First-principles data

Task: estimate the PET-OMat-S+D3(BJ) (machine-learned potential) result for IF3 in Cmc2_1, No. 36 (+1.5% shear strain between [001] and [010]).
Answer: E_strained − E_unstrained 0.132 meV per atom and shear stress τ 0.135 GPa

Q: What does MACE-MPA-0 (machine-learned potential) give for NiRhCo2P2 in P-62m, No. 189 (+2% uniaxial strain along [0001], other dimensions held)?
A: The E_strained − E_unstrained is 3.558 meV per atom and the uniaxial stress σ (positive in tension) is 4.871 GPa.